Simulation summary

2H-BaNiO3, Ge-on-Ni substitution, 1 out of 6
functional: r2SCAN+rVV10
substitution energy: -2.3 eV

Na2CrO4(100) in I-42m, No. 121, 13.8 Å thick film
functional: DFT (LDA)
remark: doubtful: it includes the strain energy of another functional's geometry
surface energy: 0.3 J/m2

Cd4HgS4Se(010) in Imm2, No. 44, 4.2 Å thick film
functional: PBEsol+D3(BJ)
calculated band gap: 2.0 eV

Pt3Ge2 in Cmcm, As substituting for Ge (7-fold site), 1 in 12
functional: DFT (r2SCAN)
lattice constant a: 3.518 Å
lattice constant b: 12.24 Å
lattice constant c: 7.553 Å
mean distance from the doped site to its 7 nearest neighbours: 2.568 Å
change in volume per atom: 0.300 %

BaIrO5 in P-1, No. 2
functional: r2SCAN+D3(BJ)
density of states within about 0.4 eV of the Fermi level: 0.565 states/eV per atom

elpasolite K2NaCrF6(110), 11.7 Å thick film
functional: DFT (PBEsol)
ionization potential: 4.4 eV

RuRh2Co(110) in P4/mmm, No. 123, 3.7 Å thick film
functional: DFT (r2SCAN)
density of states within about 0.2 eV of the Fermi level: 0.916 states/eV per atom
spin polarisation near the Fermi level: -6.64 %
largest spin moment on one atom: 2.232 μB

Ca3Sc3ZnS8 in R-3m, No. 166
functional: r2SCAN+SOC
density of states within about 0.4 eV of the Fermi level: 0.225 states/eV per atom

Zr3CN2 in P-6m2, No. 187, F-on-N substitution (site 1 of 2), 1 out of 12
functional: HSE12s
remark: doubtful: the average over energy may be far from the value at the Fermi level itself, and can even change the other way
density of states within about 0.4 eV of the Fermi level: 0.220 states/eV per atom

UFe6Ge6 in P6/mmm, No. 191
functional: PBEsol+SOC
density of states within about 0.4 eV of the Fermi level: 1.297 states/eV per atom
largest spin moment on one atom: 1.405 μB
largest orbital moment on one atom, in size: 0.393 μB

Ca2Au4AgGa3 in P-4m2, No. 115
functional: DFT (LDA)
density of states within about 0.4 eV of the Fermi level: 0.400 states/eV per atom

ordered Cu3In0.5Ga0.5 in P-6m2, No. 187, Li-on-Cu substitution (site 1 of 2), 1 out of 36
functional: hybrid DFT (HSE06)
remark: doubtful: it includes the strain energy of another functional's geometry
substitution energy: -0.3 eV

Sr2NbO4 in I4/mmm, In substituting for Nb, 1 in 5
functional: WC
density of states within about 0.4 eV of the Fermi level: 0.266 states/eV per atom

NbIrIn(10-10) in P-62m, No. 189, 13.3 Å thick film
functional: DFT (PBEsol)
work function: 4.5 eV

Ca3AuIn3Ge2 in P31m, neutral H interstitial, 27-atom cell, from the pure elements
functional: PET-OMat-S (machine-learned potential)
formation energy: 0.3 eV

HfZr2TiO8(100) in Imm2, No. 44, 10.1 Å thick film
functional: DFT (r2SCAN)
remark: doubtful: a label or description may not fit the structure that was computed
mean distance to the nearest neighbour: 1.980 Å
distance between the film's outermost nuclei: 9.308 Å
shortest distance between two atoms: 1.786 Å